amorphous Ga-Zn oxide (Ga:Zn = 5:1), O atom (bonded to 3 Ga and 1 Zn; to 3 Ga without the defect; 2.32 Å from the defect) at an O vacancy (charge +2; the missing O was bonded to 2 Ga and 1 Zn; nearest metals Ga at 1.8 Å, Zn at 2.4 Å, Ga at 2.5 Å, Ga at 3.2 Å and Ga at 3.5 Å) / LAK on r²SCAN geometries (remark: such values missed their lab check; a learned potential made the glass) / ¹⁷O C_Q 3.36 MHz
titanium nitride (Fm-3m), C trapped at a vacancy of Ti / RPBE on rescaled r²SCAN geometries (remark: not checked against measurements) / log₁₀ cv for 50% C trapping at 100 °C (cv in vacancies per host atom) -14.5 / log₁₀ cv for 50% C trapping at 400 °C (cv in vacancies per host atom) -8.0 / log₁₀ cv for 50% C trapping at 800 °C (cv in vacancies per host atom) -4.9
4H-SiC (P63mc), O on C's site next to Sc on Si's site, 4H polytype, charge 0, spin 1/2, on the hexagonal site of C and the quasi-cubic site of Si, about C1 symmetry, nucleus: Si with 3 C at 1.86 to 1.87 Å, with the most spin / PBEsol on HSE06 geometries / site spin magnetisation (Voronoi-cell integration) 0.384 electrons
reaction CoCp(CO)2* → CoCp(CO)* + CO* on Co/Si-terminated CoSi(100) precovered with 6.4 Cl per nm², 1.56 nm² cell / r²SCAN+rVV10//rev-vdW-DF2 (remark: the same calculation in rev-vdW-DF2 missed its lab check on clean surfaces' barriers; the barrier may be too high, as the path starts above the reactants' lowest state; the slab's lower magnetic state isn't used) / transition-state energy relative to that on the clean surface, both referenced to the gas phase 1.54 eV
α-cristobalite SiO2(101) surface, reconstructed and NH2-decorated, after 3.7 NH2/nm² were exchanged for F, reaction NH2(surface) + HF(g) → F(surface) + NH3(g), 1.63 nm² cell / HSE06//r²SCAN+rVV10 (remark: not checked against measurements; the surface is metastable, as it has a lower form) / average ΔE of reaction over the coverage range from zero to the present coverage -0.84 eV / interval-averaged reaction energy (coverage from 2.5/nm² to the current coverage) -0.80 eV
short-circuited Mo(110)/Pca2_1-HfO2(001)/Mo(110) heterostructure, 8 cation planes thick, bcc Mo strained to fit the film, abrupt single-domain model, polarization counted from cubic fluorite, with 1/2 O removed and 1/2 N added for each outermost cation at its top interface, polarized away from the top interface / r²SCAN+rVV10 (remark: not checked against measurements; includes any change in the interface's reconstruction) / energy change from the stoichiometric interface (relative to O2 and N2 at 0 K, uncorrected) 2.15 eV per O replaced
niobium nitride (Fm-3m), under a constant hydrostatic pressure of 4 GPa, in shear on (110) along [1-10], other stresses relaxed, stress and strain counted from the hydrostatic state / RPBE (remark: in r2SCAN the structure is unstable, or nearly so, even before it's strained) / true shear stress at a shear strain of 21% 23.9 GPa / true shear stress at a shear strain of 24.5% 21.7 GPa
hydroxylated α-Al2O3(0001) slab carrying 15.3 bridging OH groups per square nanometre, reaction O-H* + Ge(NMe2)4 → O-Ge(NMe2)3* + HNMe2 (first ligand exchange), 1.37 nm² cell / r²SCAN+rVV10 / ΔZPE‡ relative to the adsorbed pre-reaction complex 0.00 eV / zero-point energy correction to the transition-state energy relative to the separated reactants 0.03 eV / ZPE correction to the pre-reaction adsorption energy 0.02 eV / change in zero-point energy from isolated reactants to isolated products -0.04 eV
diamond cubic Si (Fd-3m), Zn on Si's site next to interstitial Li, charge 0, nearly C3v symmetry, atom: the defect's Li, with 1 Zn and 9 Si as neighbours / RPBE at r²SCAN's lattice / Einstein frequency along the stiffest axis (all other atoms fixed, 64-site supercell, single k-point) 422 cm^-1
β-silicon nitride, substitutional technetium on the silicon site (TcSi), net spin 2 μB at charge -5 and 1 μB at charge -6 / HISS (remark: an unsure charge correction; such values missed their lab check) / emission FWHM at 0 K for hole capture in charge state -6 0.55 eV
the gas-phase dissociative ionization e⁻ + TaClBr4 → TaClBr3⁺ + Br + 2 e⁻ / CCSD(T)//ωB97X-D3(BJ) (remark: not checked against measurements) / thermochemical reaction threshold ΔE(0 K) 9.76 eV
polar orthorhombic hafnium oxide (Pca2_1), silicon-tantalum pair (SiHf–TaHf), in its lowest form at each charge / DFT-HSE06 (remark: the supercell may bias an open shell's anisotropy; not checked against measurements) / linear strain dependence of the formation energy under in-plane biaxial tension on (001), defect charge -2, Fermi level pinned at the valence band edge -173 meV/% / strain sensitivity of the charged-state formation energy at the VBM, q = -2, uniaxial tensile stress along [100], signed per unit tensile strain -11 meV/%
one Na atom on free-standing pristine graphene, at 4% biaxial tension / HSE06+rVV10 on r²SCAN+rVV10 geometries (remark: the same calculation in r2SCAN+rVV10 missed its lab check) / adsorption energy at the most stable site, relative to the isolated atom (positive = bound) 1.19 eV / ETS (through-sheet penetration, free atom = 0) 11.44 eV
hafnon (hafnium silicate), substitutional scandium on the hafnium site (ScHf), charge +1, spin 1, about C1 symmetry, nucleus: Sc with 8 O at 2.05 to 2.77 Å, part of the defect, 2.29 Å from the atom with the most spin / r²SCAN on HSE06 geometries (remark: not checked against measurements; a lower, rearranged state exists) / ⁴⁵Sc quadrupolar coupling constant CQ -17.6 MHz
subsurface H_i at the Si-terminated hexagonal MoSi2(10-11) surface, 1.4 H atoms/nm², most stable site up to 2.15 Å deep / rev-vdW-DF2 / signed vertical distance of H above the clean slab's top atoms -0.85 angstrom / shortest H–Mo distance 1.95 angstrom / shortest H–Si distance 1.98 angstrom / net charge on hydrogen (Bader partitioning) -0.34 e
aqueous species Ru(C6H4O2)2(OH)(H2O)²⁻, octahedral, doublet, ligand bound by 4 phenolic O; ligand, in any protonation state: catecholate / B3LYP-D4/C-PCM with 12 explicit outer waters / average of the Ru–O(Ar) bond lengths 2.056 angstrom / mean bond length ⟨Ru–OH⟩ 2.002 angstrom / average Ru–OH₂ bond length 2.136 angstrom / number of hydrogen bonds donated to outer-sphere water molecules 2 / number of hydrogen bonds accepted from outer-sphere water molecules 10
wurtzite ZnO (P63mc), Co on Zn's site, neutral, 3 unpaired electrons, 1e20 defects/cm³ / HSE06 (partly with r²SCAN force constants) + T-matrix and Boltzmann transport (remark: the same calculation in r2SCAN missed its lab check; leaves out scattering by the defect's spin or reorientation; the change in the bonds probably reaches beyond the atoms calculated; the longest shear waves are probably too slow) / average phonon-defect scattering rate at 0.5 THz 0.00056 ns⁻¹ / average phonon-defect scattering rate at 1 THz 0.0071 ns⁻¹
the reaction H2O* → OH* + H* on Mo(110) precovered with 2.9 (CH3)3CN per nm², 1.75 nm² cell / r²SCAN+rVV10//rev-vdW-DF2 (remark: the same calculation in rev-vdW-DF2 missed its lab check on clean surfaces' barriers; the clean surface's cell may differ in width) / transition-state energy relative to that on the clean surface, both referenced to the gas phase 0.17 eV
CH2CHCHC(ads) → CHCHCHC(ads) + H(ads) on the Co(0001) surface / rev-vdW-DF2 (remark: this method missed its lab check) / activation energy (Ea) relative to the adsorbed reactant state 0.42 eV
cubic yttrium oxide (Ia-3), hafnium-hafnium pair (HfY–HfY), charge -1, spin 1/2, on the Y site with 6 O at a mean 2.28 Å and the Y site with 6 O at a mean 2.28 Å, about C1 symmetry, nucleus: Y with 6 O at 2.25 to 2.36 Å, 3.77 Å from the atom with the most spin / PBEsol on HSE06 geometries / site spin magnetisation (Voronoi-cell integration) 0.143 electrons
Ge(111) with a full monolayer of H, one bound to each top Ge atom, Mo atom (in ClMoO2; bonded to 2 O and Cl, and to Ge of the surface) of the adsorbed product of the step Ge-H* + MoO2Cl2 → Ge-MoO2Cl* + HCl, coverage 0.80 per nm² / r²SCAN+rVV10 (remark: the product may have lower forms) / length of the Mo–O bond 1.69 angstrom / length of the Mo–Cl bond 2.26 angstrom / r(Mo_ads–Ge_surf) 2.57 angstrom / z coordinate relative to the highest non-hydrogen atom of the slab without adsorbate 2.5 angstrom
Ru(CH2CHCH2)2···SiH2Cl2 precursor complex on the gas-phase oxidative-addition pathway to Ru(CH2CHCH2)2(SiH2Cl)Cl, singlet / r²SCAN-D4//ωB97X-D3(BJ) (remark: not checked against measurements) / ΔH_298 with respect to the isolated reactants -170.5 kJ mol⁻¹
splitting of surface-bound HCOOH into surface-bound HCOO and H on the rhodium (211) surface already carrying 1.7 cyclopentadienyl ligands per square nanometer, 1.78 nm² cell / r²SCAN+rVV10//rev-vdW-DF2 (remark: not checked against measurements; the search may have missed a lower arrangement of the layer; the slab's lower magnetic state isn't used) / ΔEr (each adsorbed species calculated separately) -1.08 eV
Si dangling bond (backed by one Ge, one O and one Si) with added OH near the interface of SiO2 on Si0.5Ge0.5(001) strained to Si, 0.7 Å into the Si0.5Ge0.5 from interface 2 / DFT-r2SCAN (remark: one site in one model; shallow levels aren't counted; a lower structure may be missing) / stable charge from the valence band maximum to the conduction band minimum of Si0.5Ge0.5 0.00 e